First-principles data

HSE06+SOC predicts that the AlP/Al₀.₄₃₇₅Ga₀.₅₆₂₅As₀.₉₃₇₅Sb₀.₀₆₂₅ interface on a (001) GaAs substrate has a CBO (Al₀.₄₃₇₅Ga₀.₅₆₂₅As₀.₉₃₇₅Sb₀.₀₆₂₅ relative to AlP) of 0.696 eV, a VBO (AlP relative to Al₀.₄₃₇₅Ga₀.₅₆₂₅As₀.₉₃₇₅Sb₀.₀₆₂₅) of -0.817 eV, a theoretical Eg(AlP) of 1.89 eV and a theoretical Eg(Al₀.₄₃₇₅Ga₀.₅₆₂₅As₀.₉₃₇₅Sb₀.₀₆₂₅) of 1.77 eV.

HSE06+SOC gives the ZnₓCd₁₋ₓSe (x = 0.125)/Zn₀.₂₅Mg₀.₇₅Se₀.₇₅Te₀.₂₅ interface on a (001) Zn₀.₂₅Cd₀.₇₅Se substrate a CBO (Zn₀.₂₅Mg₀.₇₅Se₀.₇₅Te₀.₂₅ relative to Zn₀.₁₂₅Cd₀.₈₇₅Se) of 1.03 eV, a VBO (Zn₀.₁₂₅Cd₀.₈₇₅Se relative to Zn₀.₂₅Mg₀.₇₅Se₀.₇₅Te₀.₂₅) of 0.143 eV, a theoretical Eg(Zn₀.₁₂₅Cd₀.₈₇₅Se) of 1.44 eV and a theoretical Eg(Zn₀.₂₅Mg₀.₇₅Se₀.₇₅Te₀.₂₅) of 2.61 eV.

In the lab, the interface of Si with Ge shows a conduction band offset of 0.15 eV (Si's edge is the higher, 298 K, n-n heterojunction, Ge grown on cleaved Si, current-voltage) and a valence band offset of 0.4 eV (Ge's edge is the higher, (111) face, approximate, Ge deposited on Si(111) 7x7, photoemission). HSE06+SOC predicts that Ge/Si on Si0.75Ge0.25(001) has a CBO (Si relative to Ge) of -0.548 eV, a VBO (Ge relative to Si) of 0.926 eV, a theoretical Eg(Ge) of 0.583 eV and a theoretical Eg(Si) of 0.961 eV.

a dielectric-dependent hybrid+SOC gives the β-(AlₓGa₁₋ₓ)₂O₃ (x = 0.125)/β-(AlₓGa₁₋ₓ)₂O₃ (x = 0.625) interface on a (2̄01) β-AlIn₀.₂₅Ga₀.₇₅O₃ substrate a CBO (β-Al₁.₂₅Ga₀.₇₅O₃ relative to β-Al₀.₂₅Ga₁.₇₅O₃) of 0.870 eV, a theoretical Eg(β-Al₀.₂₅Ga₁.₇₅O₃) of 5.29 eV and a theoretical Eg(β-Al₁.₂₅Ga₀.₇₅O₃) of 6.42 eV.

HSE06+SOC gives the GaN/AlₓGa₁₋ₓN (x = 0.875) interface on a (0001) Al₀.₁₈₇₅Ga₀.₈₁₂₅N substrate a CBO (Al₀.₈₇₅Ga₀.₁₂₅N relative to GaN) of 1.12 eV, a theoretical Eg(GaN) of 3.25 eV and a theoretical Eg(Al₀.₈₇₅Ga₀.₁₂₅N) of 4.90 eV.

a dielectric-dependent hybrid+SOC gives the PbTiO₃/CaSnₓGe₁₋ₓO₃ (x = 0.5) interface on a (001) NdGaO₃ substrate (remark: this method failed a lab check: barrier for electrons) a CBO (CaSn₀.₅Ge₀.₅O₃ relative to PbTiO₃) of 0.597 eV.

HSE06+SOC predicts that the Si₁₋ₓGeₓ (x = 0.8125)/Si₀.₃₇₅Ge₀.₅Sn₀.₁₂₅ interface on a (001) Si₀.₅Ge₀.₅ substrate has a CBO (Si₀.₃₇₅Ge₀.₅Sn₀.₁₂₅ relative to Si₀.₁₈₇₅Ge₀.₈₁₂₅) of -0.147 eV, a VBO (Si₀.₁₈₇₅Ge₀.₈₁₂₅ relative to Si₀.₃₇₅Ge₀.₅Sn₀.₁₂₅) of -0.0891 eV, a theoretical Eg(Si₀.₁₈₇₅Ge₀.₈₁₂₅) of 0.812 eV and a theoretical Eg(Si₀.₃₇₅Ge₀.₅Sn₀.₁₂₅) of 0.576 eV.

HSE06+SOC predicts that the CdSe₁₋ₓTeₓ (x = 0.6875)/InAs₀.₄₃₇₅P₀.₃₇₅Sb₀.₁₈₇₅ interface on a (110) CdSe₀.₆₈₇₅Te₀.₃₁₂₅ substrate (remark: this method failed a lab check: barrier for electrons) has a CBO (InAs₀.₄₃₇₅P₀.₃₇₅Sb₀.₁₈₇₅ relative to CdSe₀.₃₁₂₅Te₀.₆₈₇₅) of -0.705 eV.

HSE06+SOC gives the In₀.₂₅Ga₀.₇₅As₀.₃₁₂₅P₀.₆₈₇₅/InₓAl₁₋ₓP (x = 0.5) interface on a (001) GaAs substrate a CBO (In₀.₅Al₀.₅P relative to In₀.₂₅Ga₀.₇₅As₀.₃₁₂₅P₀.₆₈₇₅) of 0.00840 eV, a VBO (In₀.₂₅Ga₀.₇₅As₀.₃₁₂₅P₀.₆₈₇₅ relative to In₀.₅Al₀.₅P) of 0.483 eV, a theoretical Eg(In₀.₂₅Ga₀.₇₅As₀.₃₁₂₅P₀.₆₈₇₅) of 1.71 eV and a theoretical Eg(In₀.₅Al₀.₅P) of 2.20 eV.

HSE06+SOC predicts that the GaAs₁₋ₓSbₓ (x = 0.9375)/InₓAl₁₋ₓAs (x = 0.0625) interface on a (001) In₀.₄₉Ga₀.₅₁As substrate has a CBO (In₀.₀₆₂₅Al₀.₉₃₇₅As relative to GaAs₀.₀₆₂₅Sb₀.₉₃₇₅) of -0.218 eV, a VBO (GaAs₀.₀₆₂₅Sb₀.₉₃₇₅ relative to In₀.₀₆₂₅Al₀.₉₃₇₅As) of 1.25 eV, a theoretical Eg(GaAs₀.₀₆₂₅Sb₀.₉₃₇₅) of 0.667 eV and a theoretical Eg(In₀.₀₆₂₅Al₀.₉₃₇₅As) of 1.70 eV.

HSE06+SOC predicts that the InP/CdₓMg₁₋ₓS (x = 0.625) interface on a (110) InP substrate (remark: this method failed a lab check: barrier for electrons) has a CBO (Cd₀.₆₂₅Mg₀.₃₇₅S relative to InP) of 0.0851 eV.

HSE06+SOC predicts that the In₀.₃₁₂₅Ga₀.₆₈₇₅As₀.₂₅Sb₀.₇₅/In₀.₂₅Al₀.₇₅As₀.₁₂₅Sb₀.₈₇₅ interface on a (001) GaSb substrate has a CBO (In₀.₂₅Al₀.₇₅As₀.₁₂₅Sb₀.₈₇₅ relative to In₀.₃₁₂₅Ga₀.₆₈₇₅As₀.₂₅Sb₀.₇₅) of 0.822 eV, a VBO (In₀.₃₁₂₅Ga₀.₆₈₇₅As₀.₂₅Sb₀.₇₅ relative to In₀.₂₅Al₀.₇₅As₀.₁₂₅Sb₀.₈₇₅) of 0.240 eV, a theoretical Eg(In₀.₃₁₂₅Ga₀.₆₈₇₅As₀.₂₅Sb₀.₇₅) of 0.313 eV and a theoretical Eg(In₀.₂₅Al₀.₇₅As₀.₁₂₅Sb₀.₈₇₅) of 1.37 eV.

HSE06+SOC predicts that In0.3125Ga0.6875Sb/In0.25Al0.75As0.4375Sb0.5625 on In0.125Al0.875Sb(001) has a CBO (In₀.₂₅Al₀.₇₅As₀.₄₃₇₅Sb₀.₅₆₂₅ relative to In₀.₃₁₂₅Ga₀.₆₈₇₅Sb) of 0.421 eV, a VBO (In₀.₃₁₂₅Ga₀.₆₈₇₅Sb relative to In₀.₂₅Al₀.₇₅As₀.₄₃₇₅Sb₀.₅₆₂₅) of 0.472 eV, a theoretical Eg(In₀.₃₁₂₅Ga₀.₆₈₇₅Sb) of 0.299 eV and a theoretical Eg(In₀.₂₅Al₀.₇₅As₀.₄₃₇₅Sb₀.₅₆₂₅) of 1.19 eV.

HSE06+SOC predicts that the Zn₀.₉₃₇₅Cd₀.₀₆₂₅S₀.₂₅Se₀.₇₅/InₓAl₁₋ₓP (x = 0.25) interface on a (110) GaAs₀.₅P₀.₅ substrate (remark: this method failed a lab check: barrier for electrons) has a CBO (In₀.₂₅Al₀.₇₅P relative to Zn₀.₉₃₇₅Cd₀.₀₆₂₅S₀.₂₅Se₀.₇₅) of -0.0378 eV.

HSE06+SOC gives Al0.5625Ga0.4375N/In0.1875Al0.8125N on Mg0.125Zn0.875O(0001) a CBO (In₀.₁₈₇₅Al₀.₈₁₂₅N relative to Al₀.₅₆₂₅Ga₀.₄₃₇₅N) of -0.280 eV and a theoretical Eg(Al₀.₅₆₂₅Ga₀.₄₃₇₅N) of 3.95 eV.

Experimentally, the interface of AlP with GaP (zincblende) has a valence band offset of 0.55 eV (GaP's edge is the higher). HSE06+SOC predicts that the GaP/AlP interface on a (001) AlP substrate has a CBO (AlP relative to GaP) of -0.531 eV, a VBO (GaP relative to AlP) of 0.632 eV, a theoretical Eg(GaP) of 2.15 eV and a theoretical Eg(AlP) of 2.25 eV.

HSE06+SOC predicts that the In₀.₃₇₅Ga₀.₆₂₅As₀.₈₇₅Sb₀.₁₂₅/Al₀.₇₅Ga₀.₂₅As₀.₃₇₅Sb₀.₆₂₅ interface on a (001) InP substrate has a CBO (Al₀.₇₅Ga₀.₂₅As₀.₃₇₅Sb₀.₆₂₅ relative to In₀.₃₇₅Ga₀.₆₂₅As₀.₈₇₅Sb₀.₁₂₅) of 0.933 eV, a VBO (In₀.₃₇₅Ga₀.₆₂₅As₀.₈₇₅Sb₀.₁₂₅ relative to Al₀.₇₅Ga₀.₂₅As₀.₃₇₅Sb₀.₆₂₅) of -0.0255 eV, a theoretical Eg(In₀.₃₇₅Ga₀.₆₂₅As₀.₈₇₅Sb₀.₁₂₅) of 0.502 eV and a theoretical Eg(Al₀.₇₅Ga₀.₂₅As₀.₃₇₅Sb₀.₆₂₅) of 1.41 eV.

a dielectric-dependent hybrid+SOC gives β-Al0.5Ga1.5O3/β-Al1.25In0.25Ga0.5O3 on β-Al0.5Ga1.5O3(−201) a CBO (β-Al₁.₂₅In₀.₂₅Ga₀.₅O₃ relative to β-Al₀.₅Ga₁.₅O₃) of 0.416 eV, a theoretical Eg(β-Al₀.₅Ga₁.₅O₃) of 5.55 eV and a theoretical Eg(β-Al₁.₂₅In₀.₂₅Ga₀.₅O₃) of 6.02 eV.

HSE06+SOC predicts that the GaAs₁₋ₓSbₓ (x = 0.5)/In₀.₂₅Al₀.₇₅As₀.₆₈₇₅Sb₀.₃₁₂₅ interface on a (001) InP substrate has a CBO (In₀.₂₅Al₀.₇₅As₀.₆₈₇₅Sb₀.₃₁₂₅ relative to GaAs₀.₅Sb₀.₅) of 0.416 eV, a VBO (GaAs₀.₅Sb₀.₅ relative to In₀.₂₅Al₀.₇₅As₀.₆₈₇₅Sb₀.₃₁₂₅) of 0.413 eV, a theoretical Eg(GaAs₀.₅Sb₀.₅) of 0.741 eV and a theoretical Eg(In₀.₂₅Al₀.₇₅As₀.₆₈₇₅Sb₀.₃₁₂₅) of 1.57 eV.

HSE06+SOC predicts that CdSe/ZnSe0.1875Te0.8125 on ZnTe(001) has a CBO (ZnSe₀.₁₈₇₅Te₀.₈₁₂₅ relative to CdSe) of 1.11 eV, a VBO (CdSe relative to ZnSe₀.₁₈₇₅Te₀.₈₁₂₅) of -0.715 eV, a theoretical Eg(CdSe) of 1.38 eV and a theoretical Eg(ZnSe₀.₁₈₇₅Te₀.₈₁₂₅) of 1.78 eV.

HSE06+SOC predicts that the AlₓGa₁₋ₓAs (x = 0.125)/AlₓGa₁₋ₓAs (x = 0.625) interface on a (001) GaAs substrate has a CBO (Al₀.₆₂₅Ga₀.₃₇₅As relative to Al₀.₁₂₅Ga₀.₈₇₅As) of 0.227 eV, a VBO (Al₀.₁₂₅Ga₀.₈₇₅As relative to Al₀.₆₂₅Ga₀.₃₇₅As) of 0.289 eV, a theoretical Eg(Al₀.₁₂₅Ga₀.₈₇₅As) of 1.44 eV and a theoretical Eg(Al₀.₆₂₅Ga₀.₃₇₅As) of 1.95 eV.

HSE06+SOC predicts that the AlAs₁₋ₓSbₓ (x = 0.75)/In₀.₃₁₂₅Al₀.₆₈₇₅As₀.₃₇₅Sb₀.₆₂₅ interface on a (001) InP substrate has a CBO (In₀.₃₁₂₅Al₀.₆₈₇₅As₀.₃₇₅Sb₀.₆₂₅ relative to AlAs₀.₂₅Sb₀.₇₅) of 0.108 eV, a VBO (AlAs₀.₂₅Sb₀.₇₅ relative to In₀.₃₁₂₅Al₀.₆₈₇₅As₀.₃₇₅Sb₀.₆₂₅) of -0.197 eV, a theoretical Eg(AlAs₀.₂₅Sb₀.₇₅) of 1.26 eV and a theoretical Eg(In₀.₃₁₂₅Al₀.₆₈₇₅As₀.₃₇₅Sb₀.₆₂₅) of 1.17 eV.

HSE06+SOC gives the InₓGa₁₋ₓAs (x = 0.375)/InₓAl₁₋ₓP (x = 0.8125) interface on a (001) In₀.₃₇₅Ga₀.₆₂₅As substrate a CBO (In₀.₈₁₂₅Al₀.₁₈₇₅P relative to In₀.₃₇₅Ga₀.₆₂₅As) of 0.510 eV, a VBO (In₀.₃₇₅Ga₀.₆₂₅As relative to In₀.₈₁₂₅Al₀.₁₈₇₅P) of 0.559 eV, a theoretical Eg(In₀.₃₇₅Ga₀.₆₂₅As) of 0.743 eV and a theoretical Eg(In₀.₈₁₂₅Al₀.₁₈₇₅P) of 1.81 eV.

HSE06+SOC predicts that the Al₀.₀₆₂₅Ga₀.₉₃₇₅As₀.₅₆₂₅Sb₀.₄₃₇₅/In₀.₅Al₀.₁₂₅Ga₀.₃₇₅As interface on a (001) InP substrate has a CBO (In₀.₅Al₀.₁₂₅Ga₀.₃₇₅As relative to Al₀.₀₆₂₅Ga₀.₉₃₇₅As₀.₅₆₂₅Sb₀.₄₃₇₅) of -0.342 eV, a VBO (Al₀.₀₆₂₅Ga₀.₉₃₇₅As₀.₅₆₂₅Sb₀.₄₃₇₅ relative to In₀.₅Al₀.₁₂₅Ga₀.₃₇₅As) of 0.402 eV, a theoretical Eg(Al₀.₀₆₂₅Ga₀.₉₃₇₅As₀.₅₆₂₅Sb₀.₄₃₇₅) of 0.764 eV and a theoretical Eg(In₀.₅Al₀.₁₂₅Ga₀.₃₇₅As) of 0.825 eV.

HSE06+SOC predicts that the In₀.₅Al₀.₀₆₂₅Ga₀.₄₃₇₅As/GaAs₁₋ₓSbₓ (x = 0.5625) interface on a (001) InP substrate has a CBO (GaAs₀.₄₃₇₅Sb₀.₅₆₂₅ relative to In₀.₅Al₀.₀₆₂₅Ga₀.₄₃₇₅As) of 0.424 eV, a VBO (In₀.₅Al₀.₀₆₂₅Ga₀.₄₃₇₅As relative to GaAs₀.₄₃₇₅Sb₀.₅₆₂₅) of -0.473 eV, a theoretical Eg(In₀.₅Al₀.₀₆₂₅Ga₀.₄₃₇₅As) of 0.742 eV and a theoretical Eg(GaAs₀.₄₃₇₅Sb₀.₅₆₂₅) of 0.693 eV.

HSE06+SOC predicts that the In₀.₄₃₇₅Ga₀.₅₆₂₅As₀.₄₃₇₅Sb₀.₅₆₂₅/In₀.₁₈₇₅Al₀.₈₁₂₅As₀.₂₅Sb₀.₇₅ interface on a (001) InAs substrate has a CBO (In₀.₁₈₇₅Al₀.₈₁₂₅As₀.₂₅Sb₀.₇₅ relative to In₀.₄₃₇₅Ga₀.₅₆₂₅As₀.₄₃₇₅Sb₀.₅₆₂₅) of 0.886 eV, a VBO (In₀.₄₃₇₅Ga₀.₅₆₂₅As₀.₄₃₇₅Sb₀.₅₆₂₅ relative to In₀.₁₈₇₅Al₀.₈₁₂₅As₀.₂₅Sb₀.₇₅) of 0.268 eV, a theoretical Eg(In₀.₄₃₇₅Ga₀.₅₆₂₅As₀.₄₃₇₅Sb₀.₅₆₂₅) of 0.307 eV and a theoretical Eg(In₀.₁₈₇₅Al₀.₈₁₂₅As₀.₂₅Sb₀.₇₅) of 1.46 eV.

HSE06+SOC gives InAs/In0.1875Al0.8125As0.125Sb0.875 on In0.75Al0.25As(001) a CBO (In₀.₁₈₇₅Al₀.₈₁₂₅As₀.₁₂₅Sb₀.₈₇₅ relative to InAs) of 1.21 eV, a VBO (InAs relative to In₀.₁₈₇₅Al₀.₈₁₂₅As₀.₁₂₅Sb₀.₈₇₅) of -0.329 eV, a theoretical Eg(InAs) of 0.316 eV and a theoretical Eg(In₀.₁₈₇₅Al₀.₈₁₂₅As₀.₁₂₅Sb₀.₈₇₅) of 1.20 eV.

HSE06+SOC gives the HgₓCd₁₋ₓTe (x = 0.6875)/Hg₀.₃₇₅Cd₀.₃₇₅Mg₀.₂₅Te interface on a (001) CdTe substrate a CBO (Hg₀.₃₇₅Cd₀.₃₇₅Mg₀.₂₅Te relative to Hg₀.₆₈₇₅Cd₀.₃₁₂₅Te) of 0.560 eV, a VBO (Hg₀.₆₈₇₅Cd₀.₃₁₂₅Te relative to Hg₀.₃₇₅Cd₀.₃₇₅Mg₀.₂₅Te) of 0.284 eV, a theoretical Eg(Hg₀.₆₈₇₅Cd₀.₃₁₂₅Te) of 0.105 eV and a theoretical Eg(Hg₀.₃₇₅Cd₀.₃₇₅Mg₀.₂₅Te) of 0.948 eV.

a dielectric-dependent hybrid+SOC predicts that the NaTaₓSb₁₋ₓO₃ (x = 0.25)/AgNbO₃ interface on a (001) NdGaO₃ substrate (remark: this method failed a lab check: barrier for electrons) has a CBO (AgNbO₃ relative to NaTa₀.₂₅Sb₀.₇₅O₃) of -0.784 eV.

HSE06+SOC predicts that In0.5Ga0.5As0.0625Sb0.9375/In0.8125Al0.1875As on In0.125Al0.875Sb(001) has a CBO (In₀.₈₁₂₅Al₀.₁₈₇₅As relative to In₀.₅Ga₀.₅As₀.₀₆₂₅Sb₀.₉₃₇₅) of -0.428 eV, a VBO (In₀.₅Ga₀.₅As₀.₀₆₂₅Sb₀.₉₃₇₅ relative to In₀.₈₁₂₅Al₀.₁₈₇₅As) of 0.545 eV, a theoretical Eg(In₀.₅Ga₀.₅As₀.₀₆₂₅Sb₀.₉₃₇₅) of 0.239 eV and a theoretical Eg(In₀.₈₁₂₅Al₀.₁₈₇₅As) of 0.356 eV.

HSE06+SOC predicts that the GaAs₁₋ₓSbₓ (x = 0.75)/InₓAl₁₋ₓAs (x = 0.0625) interface on a (001) InP substrate has a CBO (In₀.₀₆₂₅Al₀.₉₃₇₅As relative to GaAs₀.₂₅Sb₀.₇₅) of -0.00127 eV, a VBO (GaAs₀.₂₅Sb₀.₇₅ relative to In₀.₀₆₂₅Al₀.₉₃₇₅As) of 1.03 eV, a theoretical Eg(GaAs₀.₂₅Sb₀.₇₅) of 0.634 eV and a theoretical Eg(In₀.₀₆₂₅Al₀.₉₃₇₅As) of 1.66 eV.

HSE06+SOC gives the Si₁₋ₓGeₓ (x = 0.875)/Si₁₋ₓGeₓ (x = 0.96875) interface on a (001) Si₀.₃₇₅Ge₀.₆₂₅ substrate a CBO (Si₀.₀₃₁₂₅Ge₀.₉₆₈₇₅ relative to Si₀.₁₂₅Ge₀.₈₇₅) of -0.00870 eV, a VBO (Si₀.₁₂₅Ge₀.₈₇₅ relative to Si₀.₀₃₁₂₅Ge₀.₉₆₈₇₅) of -0.0968 eV, a theoretical Eg(Si₀.₁₂₅Ge₀.₈₇₅) of 0.834 eV and a theoretical Eg(Si₀.₀₃₁₂₅Ge₀.₉₆₈₇₅) of 0.729 eV.